Calculated properties

wurtzite GaN(0001) capacitor with short-circuited Cr(110) electrodes, 8 cation planes thick, bcc Cr strained to fit the film, single domain, at the interface that the polarization points toward by r²SCAN+rVV10 (remark: not checked against measurements; an interface reacted; the film reconstructed here) -> areal density of contacts from the film's Ga to the electrode's Cr 29.7 per nm², shortest length of contacts from the film's Ga to the electrode's Cr 2.54 Å, mean length of contacts from the film's Ga to the electrode's Cr 2.79 Å